{"formula": "wurtzite ZnO", "sg": "P63mc", "case": "Cu on Zn's site, charge +1, spin 1, about C1 symmetry, nucleus: Zn with 4 O at 1.95 to 2.04 Å, 3.21 Å from the atom with the most spin, mean of 3 alike", "xc": "r²SCAN on HSE06 geometries", "⁶⁷Zn electric quadrupole coupling e²qQ/h [MHz]": 10.1, "spin-up minus spin-down electron count in the atom's Voronoi cell [electrons]": 0.006}
{"formula": "InGaZnO4", "sg": "P2/m", "case": "Mn on Ga's site, Ga and Zn ordered in rows, charge +2, spin 1, about Cs symmetry, nucleus: Zn with 4 O at 1.95 to 2.12 Å, 3.38 Å from the atom with the most spin, mean of 2 alike", "xc": "DD-PBE0 on HSE06 geometries", "⁶⁷Zn electric quadrupole coupling e²qQ/h [MHz]": 27.3, "spin-up minus spin-down electron count in the atom's Voronoi cell [electrons]": -0.003}